Simulation summary

[r2SCAN+rVV10] 2L-SiAs2 (remark: this method failed a lab check: normal stiffness): interlayer normal stiffness = 46.6 GPa/nm
[r2SCAN+rVV10] Al2O3(100) (C2/m) with a ThN(100) (Fm-3m) overlayer (remark: this method failed a lab check: work of separation): interfacial work of separation = 0.86 J/m^2
[r2SCAN+rVV10 with HSE06 band edges] Y2O3(110) (Ia-3) with a Ga2AsP(112) (P-4m2) [zincblende (110)] overlayer: barrier height for holes going from Ga2AsP to Y2O3 = 3.56 eV, barrier height for electrons going from Y2O3 to Ga2AsP = -0.36 eV
[r2SCAN+rVV10] MnTe(0001) (P6_3/mmc) with an Ag(110) (Fm-3m) overlayer (remark: this method failed a lab check: work of separation): interfacial work of separation = 1.00 J/m^2
[r2SCAN+rVV10] F-43m YNiSb(110) on Fm-3m SrS(100): interfacial work of separation = 0.83 J/m^2, shortest nearest-neighbor distance across the interface = 2.82 Å, interface dipole = 0.96 eV
[r2SCAN] 4H-SiC(000-1)/Zr3Ir interface: interfacial energy γ = 0.63 J/m^2
[r2SCAN with HSE06 band edges] NiSi on Ga2AsP(110) (remark: this method failed a lab check: a barrier's change between two contacts on one III–V crystal; this method failed a lab check: a barrier's change between two nitrides or other such compounds on Si or Ge): electron Schottky barrier = 1.01 eV, hole Schottky barrier = 0.80 eV
[r2SCAN+rVV10] Fm-3m HfN(100) on I4/mmm Sr4As2O(001): shortest nearest-neighbor distance across the interface = 2.70 Å, interface dipole = 0.30 eV
[r2SCAN+rVV10 with HSE06 band edges] BaNb2O6(010) (C222_1) with a Sr2GeSe4(010) (Ama2) overlayer: barrier height for holes going from Sr2GeSe4 to BaNb2O6 = 2.32 eV, barrier height for electrons going from BaNb2O6 to Sr2GeSe4 = 0.61 eV
[r2SCAN+rVV10 with HSE06 band edges] I41/a CaMoO4(101) on Pnma SrIn2O4(001): barrier height for holes going from CaMoO4 to SrIn2O4 = -1.00 eV, barrier height for electrons going from SrIn2O4 to CaMoO4 = 0.33 eV
[r2SCAN] Ir3Sc on a-HfSiO4 (remark: a learned potential made the glass; this method failed a lab check: effective work function on HfO₂): effective work function = 4.331 eV
[r2SCAN+rVV10 with HSE06 band edges] YF3(001) with a NiAl(110) overlayer: electron Schottky barrier = 3.89 eV